Simulation summary

Formula; Space group; System; Functional; Bader atomic charge of osmium in the transition-state configuration [e]; Transition-state osmium magnetic moment [Bohr magnetons]; Transition-state relaxation volume [Å^3]; Shortest Os-N interatomic distance at the saddle point [Å]
TaN; P-62m; Os migration by the vacancy mechanism, on Ta's site, paired with a vacancy of Ta; r2SCAN meta-GGA; -0.01; 0.03; 4.1; 2.00